DFT results

Q: What does r2SCAN with independent particles and G0W0's gap, at long wavelengths give for cubic TaK4Se4F [P-43m, no. 215] (gap: G0W0, wavelength: 589, thickness: 500)?
A: The zero-frequency IPA refractive index n(0) is 1.85 and the Δn(ω→0) in the IPA is 0.000.

Q: What does Boltzmann equation in PET-MAD, on a structure that the potential relaxed and DFT didn't give for Li3LaOI4 [P4/nmm] (temperature: 300)?
A: The average fractional linewidth Γ/ω at T = 300 K from the phonon BTE with an ML potential is 16.2 %.

Q: What does r2SCAN+rVV10 give for tetragonal ZrBa2N2Cl2 [I4/mmm, no. 139]?
A: The magnetic moment per atom is 0.00 μB/atom.

Q: What does r²SCAN give for Cs2PtF6 [P-3m1]?
A: The E_f is -2.40 eV atom⁻¹.

Task: estimate the Boltzmann equation in PET-MAD, on a structure that the potential relaxed and DFT didn't result for orthorhombic Al2CaSe4 [Cccm, no. 66] (temperature: 300, grain: 50).
Answer: orientationally averaged κph at T = 300 K from the BTE with MLIP force constants 1.67 W/m-K, κL along the highest-κL direction (BTE, MLIP, 300 K) 2.73 W/m-K, lattice thermal conductivity along the least conductive direction at 300 K (BTE, machine-learned potential) 1.09 W/m-K, lattice thermal conductivity anisotropy ratio κ_max/κ_min at 300 K (BTE, machine-learned potential) 2.50, directionally averaged lattice thermal conductivity κL of the isotopically pure crystal at 300 K from the phonon BTE with an ML potential 1.69 W/m-K and average fractional linewidth Γ/ω at T = 300 K from the phonon BTE with an ML potential 2.5 %

Q: What does phonons alone in PBEsol, at 300 K, with spin-orbit coupling give for tetragonal PtPd2Mg2Na [P4/mmm, no. 123]?
A: The resistivity due to phonon scattering at 300 K, calculated with spin-orbit interaction is 3.51 micro-ohm cm and the electron mean free path at 300 K including spin-orbit coupling is 39.6 nm.

Task: estimate the r²SCAN result for tetragonal Zr2MgSc [P4mm, no. 99].
Answer: E_f 0.01 eV atom⁻¹

Task: estimate the r²SCAN result for orthorhombic Sn4NiLu [Cmmm, no. 65].
Answer: solar absorption efficiency of a flat surface 34 %, plasmonic quality factor −ε1/ε2 at 633 nm 0.34, spectral reflectance at 633 nm 64 %, visible light transmittance of a film 10 nm thick 19 %, reflectance difference between polarizations at 633 nm 1 points and second-largest principal plasma energy ħω_p as a fraction of the largest 0.90